DFT results

* tetrataenite (NiFe), (101) face, 16.5 Å film: PBE mean distance to the closest neighbouring atom 2.493 Å, film thickness (nucleus to nucleus) 14.36 Å, shortest interatomic contact 2.472 Å